{"compound": "trigonal diniobium nitride (Nb2N)", "space_group": "P-31m", "system": "fluorine trapped by the niobium vacancy, F coordinated by 3 Nb and 3 N", "method": "r2SCAN meta-GGA", "d_min(F-Nb) [Å]": 2.12, "d_min(F-N) [Å]": 2.52, "off-center displacement of F from the vacancy at the nearest ideal Nb site [Å]": 1.24}